First-principles data

At the r²SCAN level, ordered Sc0.2In0.6Al0.2N (R3m) (+2% uniaxial strain along [1-100]) shows an average volume per atom of 14.4 Å³/atom.
At the r²SCAN level, BaSrCa2Zn2Te6 (Amm2) shows a density ρ of 5.050 g/cm^3, an avg. NN distance rNN of 2.883 angstrom, a unit-cell parameter a of 11.89 angstrom, a cell parameter along the b axis of 4.470 angstrom, a c-axis lattice parameter of 14.87 angstrom and a mean Ba–neighbor distance (6 nearest neighbors) of 3.507 angstrom.
At the GGA-PBEsol level, CuInSSe (I212121) (-0.75% uniaxial strain along [001]) shows a wavenumber of the lowest-lying optical phonon at the Brillouin zone centre (negative if imaginary) of 61.22 1/cm.
According to r²SCAN, ordered In0.5Al0.5P0.5Sb0.5 (Pmm2) (at 0.5 GPa) has an average volume per atom of 27.0 Å³/atom.
According to GGA-PBEsol, HfTaNb (Imma) has a wavenumber of the lowest-lying optical phonon at the Brillouin zone centre (negative if imaginary) of 73.46 1/cm.
According to PET-OMAD-S (machine-learned potential), Y2CS (R3m) (-2.25% biaxial strain in the (11-20) plane) has an E_strain of 13.43 meV atom⁻¹ and an avg. in-plane stress (+ = tension) of -5.248 GPa.
According to WC, TaPd (P4/mmm) has a stiffness matrix element C13 of 170.9 GPa, a stiffness matrix element C33 of 377.9 GPa, a stiffness matrix element C44 of 126.6 GPa, a Poisson's ratio (Voigt–Reuss–Hill average) of 0.345, a speed of sound (longitudinal, polycrystalline) of 4.773 km/s and a transverse wave speed cT in a polycrystalline solid of 2.319 km/s.
At the GGA-PBEsol level, Ta2Ti4CN2 (C2) shows a Debye temperature from elastic constants of 528.2 K.
At the HSE level, Gd3GaO (Pm-3m) (remark: not the ground state) shows a ΔHf of -1.37 eV per atom.
According to GGA-PBEsol, SrCaMgAsBi (Cmc21) has a G_Hill of 22.78 GPa, a VRH Young's modulus of 56.88 GPa, a Poisson's ratio (Voigt–Reuss–Hill average) of 0.248, a speed of sound (longitudinal, polycrystalline) of 3.728 km/s and a transverse wave speed cT in a polycrystalline solid of 2.157 km/s.
At the GGA-PBEsol level, ordered In0.8Ga0.2P0.8Sb0.2 (R3m) shows a wavenumber of the lowest-lying optical phonon at the Brillouin zone centre (negative if imaginary) of 27.48 1/cm.
At the rVV10 level, V3S2 (I4/mmm) shows an average volume per atom of 15.2 Å³/atom.
According to WC, Zr2TiVN4 (P3m1) (on the lattice of Zr2TiNbN4) has an average DOS within approximately ±0.2 eV of the Fermi level of 0.569 states/eV per atom.
At the HSE level, Mn4Rh4Bi3Sb (P-43m) shows a ΔHf of -0.40 eV per atom.
At the MACE-MPA-0 (machine-learned potential) level, Pb2PtSeS2 (C2/c) (remark: without LO-TO splitting) shows a highest optical phonon frequency at Γ of 283 1/cm.
According to GGA-PBEsol, TaZr2W2Mo (Amm2) has a ΔHf of 0.07 eV per atom.
At the PET-MAD-S 1.6 (machine-learned potential) level, YGeS (P4/nmm) shows a ΔHf of -1.58 eV per atom.
At the PET-MAD-S 1.6 (machine-learned potential) level, SiGe3 (Imm2) shows an average volume per atom of 22.1 Å³/atom.
At the r2SCAN+SOC level, CdSn2Te2Se (C2) (on the lattice of PbSn2Te2Se) shows a calculated bandgap of 0.00 eV.
At the PET-OMat-S (machine-learned potential) level, BAlNAs (R3m) shows a ΔHf of -0.17 eV per atom.
At the rVV10 level, HgO (R3m) (on the lattice of CdO) shows an average DOS within approximately ±0.2 eV of the Fermi level of 0.110 states/eV per atom.
According to HSE, ScNi6P4 (P-6m2) has a calculated bandgap of 0.00 eV.
At the GGA-PBEsol level, SrAg2Se2 (P-3m1) shows a hole conductivity effective mass (directional harmonic mean) of 0.167 m₀, a G_Hill of 17.18 GPa, a VRH Young's modulus of 46.82 GPa, a stiffness matrix element C11 of 91.87 GPa and a stiffness matrix element C12 of 42.81 GPa.
According to GGA-PBEsol, TiCuGaAl (Pmmm) (remark: without LO-TO splitting) has a highest optical phonon frequency at Γ of 366 1/cm.